tetragonal TiPt7 [I4/mmm, #139], +1% biaxial strain in the (001) plane
functional: PBEsol
DOS near E_F (about ±0.2 eV): 0.913 states/eV per atom
strain energy E_s: 2.647 meV per atom
avg. in-plane stress (+ = tension): 3.304 GPa